With LAK on r2SCAN geometries, we obtain for an O atom (bonded to 1 Ga and 2 Zn; 3.68 Å from the defect) at an O vacancy holding one H (charge -1; as H on metal; the missing O was bonded to 2 Ga and 1 Zn; nearest metals In at 1.8 Å, Zn at 2.1 Å, Ga at 2.7 Å, In at 3.0 Å and Ga at 3.1 Å) in amorphous In-Ga-Zn-O (In:Ga:Zn = 1:1:2) (remark: such values missed their lab check; a learned potential made the glass; it may ionize in a larger cell; metals trap two of the electrons, and in HSE06 such forms are almost never as stable as charge +1) a quadrupole coupling C_Q of ¹⁷O of 5.51 MHz.
With r2SCAN ΔSCF, we obtain for an O atom (neighbours Ga at 1.84 Å (which has 4 O), In at 2.21 Å (6 O), In at 2.36 Å (5 O)) in amorphous In-Ga-Zn-O (In:Ga:Zn = 5:1:6) (quenched, defect-free, sample ID 3) (remark: not checked against measurements; a learned potential made the glass) a core-level O 1s binding-energy shift (relative to its element's mean in the defect-free film) of -0.05 eV.
Calculations on a nonpolar o-phase (Pbcn) ZrO2 (010) film with 8 layers of metal ions and vacuum on both sides (Miller indices referred to a 5.0 × 5.6 × 5.2 Å cell, clean surface) with r2SCAN+rVV10 (remark: not checked against measurements; the Pbcn crystal isn't quite a minimum; the film left that phase as it relaxed, and what it became depends on the search) yield an excess stress per face along the cell's 5.03 Å edge (positive if tensile) of 0.84 N/m, an excess stress per face perpendicular to the cell's 5.03 Å edge (positive if tensile) of 7.15 N/m and a magnitude of the shear excess stress per face along the cell's 5.03 Å edge of 5.53 N/m.
With r2SCAN+rVV10, we obtain for HfO2 in the tetragonal P42/nmc phase with 6.25% aluminum and 6.25% niobium substitution on the cation sublattice (fully relaxed, single Hf28Al2Nb2O64 SQS) (remark: the tetragonal cell is distorted, and is tetragonal only on average) a volume per cation site of 33.16 Å³.
Calculations on an isolated pair of neutral S and Ti atoms (lowest electronic state found) with scalar-relativistic r2SCAN yield a highest occupied orbital energy (0.45 Å apart) of -3.90 eV, a highest occupied orbital energy (0.5 Å apart) of -4.51 eV, a highest occupied orbital energy (0.6 Å apart) of -5.28 eV, a highest occupied orbital energy (0.7 Å apart) of -5.25 eV, a highest occupied orbital energy (0.8 Å apart) of -4.69 eV and a highest occupied orbital energy (0.9 Å apart) of -3.72 eV.
Calculations on the reaction [CH3O3S]* + MoCl5 → Cl* + [CH3O3S]MoCl4 at a full inhibitor layer of methanesulfonic acid (bound by MeSO3H + OH* → CH3SO3* + H2O; 3.4 per nm²) on OH-terminated amorphous SiO2 (4.1 OH nm⁻²) (1.45 nm² supercell) with rev-vdW-DF2//r2SCAN+rVV10 (remark: not checked against measurements; one patch of a glass that a learned potential made; the slab has a lower form) yield a reaction energy (from the separated reactants to the adsorbed products) of -0.40 eV and a reaction energy (from the separated reactants to the separated products) of 0.32 eV.
With LAK + Landauer transport, we obtain for W at the Σ9 (114)[1-10] symmetric tilt grain boundary in bcc Mo (dopant on Mo site, 4.75 dopant atoms/nm²) (remark: the same calculation in r2SCAN missed its lab check on pure metals' clean boundaries; the solute hardly binds there; the solute's site lies off the boundary plane; may not be converged) a specific resistance added to the clean boundary's of 0.032 fΩ m², a specific resistance of 0.991 fΩ m², a mean electron reflection probability of 54.0 % and a Landauer conductance per area of 0.5452 ×10¹⁵ S/m².
With B3LYP-D4/C-PCM, we obtain for the second transition state in the aqueous cleavage of the Zn-O bond of Zn(OH)(H2O)2-OSn(OH)3 (a cluster model of an oxide of In, Ga, Zn or Sn, such as IGZO or ITO) by HF2⁻ (3 further explicit waters, etchant at 1 mol/L, a path on which the metal first binds the new group; at this point: Zn-F forms) a Zn-O distance (bond to the leaving group) of 1.979 Å, a magnitude of the imaginary frequency of 104 cm-1, a Zn-F distance (forming bond) of 2.572 Å and an angle between the forming bond and the bond to the leaving group of 85 degrees.